Calculated properties

[a learned potential, on slabs that it relaxed and DFT didn't] CuNbO₃ [C2/m, #12]: weighted surface energy ⟨γ⟩ from the Wulff construction (slabs optimised with an ML potential, not with DFT) = 0.73 J m⁻², Wulff area fraction of the main facet family from slabs relaxed with a machine-learning potential but not with DFT = 49 %, flatness of the Wulff construction from slabs optimized with a machine-learned interatomic potential and not with DFT = 1, equilibrium morphology elongation (slabs optimised with an ML potential, not with DFT) = 1.18, ECS sphericity from MLFF-relaxed slabs without DFT relaxation = 0.90
[a learned potential, on slabs that it relaxed and DFT didn't] BCo₂Fe₂Sm [Cmm2, #35], face: (0 0 1): weighted surface energy ⟨γ⟩ from the Wulff construction (slabs optimised with an ML potential, not with DFT) = 2.36 J m⁻², Wulff area fraction of the main facet family from slabs relaxed with a machine-learning potential but not with DFT = 24 %, flatness of the Wulff construction from slabs optimized with a machine-learned interatomic potential and not with DFT = 1, equilibrium morphology elongation (slabs optimised with an ML potential, not with DFT) = 1.005, ECS sphericity from MLFF-relaxed slabs without DFT relaxation = 0.98, Wulff area fraction of {001} from slabs relaxed with a machine-learned potential and not with DFT = 7 %
[a learned potential, on slabs that it relaxed and DFT didn't] Ga₆Gd [P4/nbm, #125]: weighted surface energy ⟨γ⟩ from the Wulff construction (slabs optimised with an ML potential, not with DFT) = 1.067 J m⁻², Wulff area fraction of the main facet family from slabs relaxed with a machine-learning potential but not with DFT = 41 %, flatness of the Wulff construction from slabs optimized with a machine-learned interatomic potential and not with DFT = 1, equilibrium morphology elongation (slabs optimised with an ML potential, not with DFT) = 1.19, ECS sphericity from MLFF-relaxed slabs without DFT relaxation = 0.96
[a learned potential, on slabs that it relaxed and DFT didn't] N₃Sc₄Sn [P6₃/mmc, #194]: weighted surface energy ⟨γ⟩ from the Wulff construction (slabs optimised with an ML potential, not with DFT) = 1.875 J m⁻², Wulff area fraction of the main facet family from slabs relaxed with a machine-learning potential but not with DFT = 44 %, flatness of the Wulff construction from slabs optimized with a machine-learned interatomic potential and not with DFT = 1, equilibrium morphology elongation (slabs optimised with an ML potential, not with DFT) = 1.22, ECS sphericity from MLFF-relaxed slabs without DFT relaxation = 0.94
[a learned potential, on slabs that it relaxed and DFT didn't] Bi7O5F11 [C2]: weighted surface energy ⟨γ⟩ from the Wulff construction (slabs optimised with an ML potential, not with DFT) = 0.53 J m⁻², Wulff area fraction of the main facet family from slabs relaxed with a machine-learning potential but not with DFT = 37 %, flatness of the Wulff construction from slabs optimized with a machine-learned interatomic potential and not with DFT = 1.09, equilibrium morphology elongation (slabs optimised with an ML potential, not with DFT) = 1.509, ECS sphericity from MLFF-relaxed slabs without DFT relaxation = 0.90
[a learned potential, on slabs that it relaxed and DFT didn't] IrLa₆O₁₂ [R3̄, #148]: weighted surface energy ⟨γ⟩ from the Wulff construction (slabs optimised with an ML potential, not with DFT) = 0.976 J m⁻², Wulff area fraction of the main facet family from slabs relaxed with a machine-learning potential but not with DFT = 61 %, flatness of the Wulff construction from slabs optimized with a machine-learned interatomic potential and not with DFT = 1.06, equilibrium morphology elongation (slabs optimised with an ML potential, not with DFT) = 1, ECS sphericity from MLFF-relaxed slabs without DFT relaxation = 0.87
[a learned potential, on slabs that it relaxed and DFT didn't] AsInSe [Pnma, #62]: weighted surface energy ⟨γ⟩ from the Wulff construction (slabs optimised with an ML potential, not with DFT) = 0.66 J m⁻², Wulff area fraction of the main facet family from slabs relaxed with a machine-learning potential but not with DFT = 23 %, flatness of the Wulff construction from slabs optimized with a machine-learned interatomic potential and not with DFT = 1.39, equilibrium morphology elongation (slabs optimised with an ML potential, not with DFT) = 1.01, ECS sphericity from MLFF-relaxed slabs without DFT relaxation = 0.939
[a learned potential, on slabs that it relaxed and DFT didn't] B₂InO₆Y [R3̄, #148]: weighted surface energy ⟨γ⟩ from the Wulff construction (slabs optimised with an ML potential, not with DFT) = 1.11 J m⁻², Wulff area fraction of the main facet family from slabs relaxed with a machine-learning potential but not with DFT = 64 %, flatness of the Wulff construction from slabs optimized with a machine-learned interatomic potential and not with DFT = 1.22, equilibrium morphology elongation (slabs optimised with an ML potential, not with DFT) = 1, ECS sphericity from MLFF-relaxed slabs without DFT relaxation = 0.903
[a learned potential, on slabs that it relaxed and DFT didn't] Ni₂Re [Immm, #71]: weighted surface energy ⟨γ⟩ from the Wulff construction (slabs optimised with an ML potential, not with DFT) = 3.05 J m⁻², Wulff area fraction of the main facet family from slabs relaxed with a machine-learning potential but not with DFT = 33 %, flatness of the Wulff construction from slabs optimized with a machine-learned interatomic potential and not with DFT = 1, equilibrium morphology elongation (slabs optimised with an ML potential, not with DFT) = 1.002, ECS sphericity from MLFF-relaxed slabs without DFT relaxation = 0.95
[a learned potential, on slabs that it relaxed and DFT didn't] Ba₃S₇Ta₂ [I4/mmm, #139], face: (0 0 1): weighted surface energy ⟨γ⟩ from the Wulff construction (slabs optimised with an ML potential, not with DFT) = 0.61 J m⁻², Wulff area fraction of the main facet family from slabs relaxed with a machine-learning potential but not with DFT = 41 %, flatness of the Wulff construction from slabs optimized with a machine-learned interatomic potential and not with DFT = 1.35, equilibrium morphology elongation (slabs optimised with an ML potential, not with DFT) = 1, ECS sphericity from MLFF-relaxed slabs without DFT relaxation = 0.87, Wulff area fraction of {001} from slabs relaxed with a machine-learned potential and not with DFT = 41.5 %
[a learned potential, on slabs that it relaxed and DFT didn't] Ca₂InPt₂ [C2/c, #15]: weighted surface energy ⟨γ⟩ from the Wulff construction (slabs optimised with an ML potential, not with DFT) = 1.20 J m⁻², Wulff area fraction of the main facet family from slabs relaxed with a machine-learning potential but not with DFT = 15 %, flatness of the Wulff construction from slabs optimized with a machine-learned interatomic potential and not with DFT = 1.02, equilibrium morphology elongation (slabs optimised with an ML potential, not with DFT) = 1.1, ECS sphericity from MLFF-relaxed slabs without DFT relaxation = 0.97
[a learned potential, on slabs that it relaxed and DFT didn't] SnTe₅ [P2/m, #10]: weighted surface energy ⟨γ⟩ from the Wulff construction (slabs optimised with an ML potential, not with DFT) = 0.33 J m⁻², Wulff area fraction of the main facet family from slabs relaxed with a machine-learning potential but not with DFT = 25 %, flatness of the Wulff construction from slabs optimized with a machine-learned interatomic potential and not with DFT = 1.18, equilibrium morphology elongation (slabs optimised with an ML potential, not with DFT) = 1.029, ECS sphericity from MLFF-relaxed slabs without DFT relaxation = 0.94
[a learned potential, on slabs that it relaxed and DFT didn't] B₂C₁₈F₁₂O₄ [P2₁/c, #14]: weighted surface energy ⟨γ⟩ from the Wulff construction (slabs optimised with an ML potential, not with DFT) = 0.13 J m⁻², Wulff area fraction of the main facet family from slabs relaxed with a machine-learning potential but not with DFT = 42 %, flatness of the Wulff construction from slabs optimized with a machine-learned interatomic potential and not with DFT = 1.11, equilibrium morphology elongation (slabs optimised with an ML potential, not with DFT) = 1.34, ECS sphericity from MLFF-relaxed slabs without DFT relaxation = 0.88
[a learned potential, on slabs that it relaxed and DFT didn't] Sc₉Te₂ [Cmc2₁, #36]: weighted surface energy ⟨γ⟩ from the Wulff construction (slabs optimised with an ML potential, not with DFT) = 1.30 J m⁻², Wulff area fraction of the main facet family from slabs relaxed with a machine-learning potential but not with DFT = 19 %, flatness of the Wulff construction from slabs optimized with a machine-learned interatomic potential and not with DFT = 1.108, equilibrium morphology elongation (slabs optimised with an ML potential, not with DFT) = 1.05, ECS sphericity from MLFF-relaxed slabs without DFT relaxation = 0.96
[a learned potential, on slabs that it relaxed and DFT didn't] NZr₄ [Cmce, #64]: weighted surface energy ⟨γ⟩ from the Wulff construction (slabs optimised with an ML potential, not with DFT) = 2.18 J m⁻², Wulff area fraction of the main facet family from slabs relaxed with a machine-learning potential but not with DFT = 32.4 %, flatness of the Wulff construction from slabs optimized with a machine-learned interatomic potential and not with DFT = 1.07, equilibrium morphology elongation (slabs optimised with an ML potential, not with DFT) = 1.04, ECS sphericity from MLFF-relaxed slabs without DFT relaxation = 0.97
[a learned potential, on slabs that it relaxed and DFT didn't] Ge₂STe₂ [Fdd2, #43]: weighted surface energy ⟨γ⟩ from the Wulff construction (slabs optimised with an ML potential, not with DFT) = 0.29 J m⁻², Wulff area fraction of the main facet family from slabs relaxed with a machine-learning potential but not with DFT = 86 %, flatness of the Wulff construction from slabs optimized with a machine-learned interatomic potential and not with DFT = 1.35, equilibrium morphology elongation (slabs optimised with an ML potential, not with DFT) = 1.46, ECS sphericity from MLFF-relaxed slabs without DFT relaxation = 0.83